Simulation summary

crystal; system; functional; length of the shortest adsorbate-to-surface N-Ga bond [Å]; r_min(H···N), hydrogen bond N–H···N with adsorbate as H donor [Å]; largest adsorption-induced change in N-H bond length [Å]
NH3 adsorbed on bare GaN(10-10); coverage 1.01 per nm², intact; r²SCAN+rVV10; 2.05; 1.88; 0.037